Within r2SCAN+U, a random solid solution of GdV0.25Ga0.75O3 (No. 62) is found to have a heat of formation of -3.08 eV atom⁻¹. Within r2SCAN+rVV10, the (001) surface of LiSrSb (Pnma) (ending in Sr over Sb) is found to have a surface relaxation Δz of the outer Sr atoms (relative to the slab center, outward positive) of -0.18 Å. monoclinic Eu3Al2As4 (001) (No. 15) (terminated by Al over As) was studied in r2SCAN+rVV10, where its work function Φ equals 4.17 eV. Cu3Au-type Pt3Sn (110) (terminated by PtSn over 2 Pt and, on the other side, terminated by 2 Pt over PtSn) was studied in r2SCAN meta-GGA, where its mean E_surf equals 1.67 J/m^2 and its average tensile surface stress (τ11 + τ22)/2 equals 0.8 N/m.